DFT results

Task: estimate the r2SCAN result for H8 La8 Na1 S6(0001) surface (space group R-3m, rhombohedral).
Answer: surface formation energy 0.52 J/m^2